{"compound": "Pt2 Sc1 Zn1", "space_group": "I4/mmm", "system": "-2.25% uniaxial strain along [100]", "method": "SCAN+rVV10", "cell volume per atom [A^3/atom]": 15.1}
{"compound": "Au1 Cl2 Li1", "space_group": "I-42d", "method": "r2SCAN+D3(BJ)", "remark": "without LO-TO splitting", "top zone-centre optical mode [cm^-1]": 373}